Ba₆Ga₂O₈(O₂) (space group I4/m) by r²SCAN -> heat of formation -2.5 eV per atom